First-principles data

We ran DFT-LDA on orthorhombic MgCd2CuO4 (Cmmm, no. 65) (remark: doubtful: it includes the strain energy of another functional's geometry) and found that its ΔE_mix vs. Cmmm MgCd3O4 and Cmmm MgCu3O4 is 82.81 meV/atom.